| Compound | Space group | Case | Functional | Remark | Result |
|---|---|---|---|---|---|
| OsSnO | Pmn21 | - | PBEsol | - | calculated density 11.50 g/cc; average nearest-neighbour interatomic distance 2.104 Å; lattice parameter a 2.885 Å; b-axis length 5.135 Å; ⟨d_NN⟩ (O site, 4-fold coordination) 2.267 Å |
| ScBi2FeO6 | R3 | +3% biaxial strain in the (0001) plane, other dimensions held | PBE | - | CBM effective mass 3.31 m0 |
| PdNi3Ge2Si2 | Pm | - | LDA | - | DOS near E_F (about ±0.2 eV) 0.278 states/eV per atom |
| MoSiC2 | P3m1 | - | PET-OMat-S (machine-learned potential) | without LO-TO splitting | highest Γ-point phonon frequency 780 cm-1 |